DFT results

According to LDA, Ge-substituted Pca2₁ ZrO2, 6.25% of cation sites ((111) layer under equibiaxial strain of +2%, one Zr30Ge2O64 special quasi-random cell, domain-wall-free switching with interchange of spacer and polar sublayers) (remark: not checked against measurements; the polar phase is strongly distorted) has a polarization reversal barrier of 8.1 meV per formula unit, an energy of the switched state relative to the initial state, with the dopant sites unchanged of 0.0 meV per formula unit and a spontaneous polarisation along c, taken as half the switched charge of 40.4 μC/cm².